Q: What does r²SCAN give for the (11-20) face of Ta2Nb2C3 (R-3m, No. 166) (7.8 Å thick film)?
A: The electronic density of states near the Fermi level (within about 0.2 eV) is 0.508 states/eV per atom.

Task: estimate the optB86b-vdW result for AuIn (P63/mmc).
Answer: electronic density of states near the Fermi level (within about 0.2 eV) 0.427 states/eV per atom and Fermi velocity averaged over the Fermi surface 10.16 10⁵ m/s